DFT results

Q: What does PBEsol on rescaled r²SCAN geometries give for (111) cleavage through a layer of substitutional Te on Cu sites in Cu (copper) in Fm-3m (Te areal density 4.52 nm⁻², i.e. 1 per 4 in-plane primitive cells, uncharged cell, interlayer spacing 2.06 Å at the cut) (remark: the same calculation in r2SCAN missed its lab check)?
A: The segregation energy per Te atom from the bulk to the relaxed fracture surface (negative for an embrittler) is -2.59 eV and the relative change in relaxed W_sep vs. the pure crystal is -57.4 %.